With rev-vdW-DF2, we obtain for BaSrFe2Rh2P4 (C222) a density of states within about 0.4 eV of the Fermi energy of 0.474 states/eV per atom and a mixing energy relative to BaFeRhP2 and SrFeRhP2 in the I-4m2 structure of 7.100 meV atom⁻¹.